Simulation summary

## ordered Cd$_{0.25}$Hg$_{0.75}$S (space group Pmm2, No. 25)
HSE06 results
total-energy difference E − E(ordered I-42m): -0.227 meV per atom

## AgCu2GaTe4 (space group Pmm2)
HSE06 results
remark: doubtful: it includes the strain energy of another functional's geometry
total-energy difference E − E(ordered I-42m): 7.543 meV per atom

## AgCuIn2S4 (space group P1)
LDA results
remark: doubtful: it includes the strain energy of another functional's geometry
total-energy difference E − E(ordered I-42m): 30.16 meV per atom

## Li$_2$HgBr$_4$ (space group Aem2, No. 39)
PBEsol+D3(BJ) results
remark: doubtful: it includes the strain energy of another functional's geometry
total-energy difference E − E(ordered I-42m): 20.21 meV per atom

## BeCu$_2$ZrS$_4$ (space group Ama2, No. 40)
r²SCAN results
total-energy difference E − E(ordered I-42m): -27.91 meV per atom

## ordered Cd$_{0.25}$Hg$_{0.5}$Zn$_{0.25}$S (space group Ama2, No. 40)
optB88-vdW results
remark: doubtful: it includes the strain energy of another functional's geometry
total-energy difference E − E(ordered I-42m): 13.26 meV per atom

## Cu$_2$ZnSiTe$_4$ (space group Ama2, No. 40)
LDA results
remark: doubtful: it includes the strain energy of another functional's geometry
total-energy difference E − E(ordered I-42m): 3.097 meV per atom

## AgNaIn$_2$Te$_4$ (space group Amm2, No. 38)
B3PW91 results
remark: doubtful: it includes the strain energy of another functional's geometry
total-energy difference E − E(ordered I-42m): 7.815 meV per atom

## ordered Li$_{0.5}$Na$_{0.5}$AlSe$_2$ (space group Pmm2, No. 25)
PBEsol results
total-energy difference E − E(ordered I-42m): -1.530 meV per atom

## AuCu2GeTe4 (space group Aem2)
LDA results
remark: doubtful: it includes the strain energy of another functional's geometry
total-energy difference E − E(ordered I-42m): 6.037 meV per atom

## Zn4S2SeTe (space group Aem2)
r²SCAN results
total-energy difference E − E(ordered I-42m): -7.609 meV per atom

## Rb$_2$CdPbTe$_4$ (space group P4$_2$/mcm, No. 132)
r²SCAN results
total-energy difference E − E(ordered I-42m): 46.56 meV per atom

## ordered Mg$_{0.25}$Hg$_{0.25}$Zn$_{0.5}$Te (space group Ama2, No. 40)
PBE0 results
remark: doubtful: it includes the strain energy of another functional's geometry
total-energy difference E − E(ordered I-42m): 1.646 meV per atom

## Cu$_3$AsSe$_4$ (space group Pmm2, No. 25)
TM results
remark: doubtful: it includes the strain energy of another functional's geometry
total-energy difference E − E(ordered I-42m): 53.62 meV per atom

## Rb2CsNbO4 (space group I-4)
revPBE0 results
remark: doubtful: it includes the strain energy of another functional's geometry
total-energy difference E − E(ordered I-42m): 14.60 meV per atom

## ordered In$_{0.75}$Al$_{0.25}$Sb (space group Pc, No. 7)
r²SCAN results
total-energy difference E − E(ordered I-42m): 3.409 meV per atom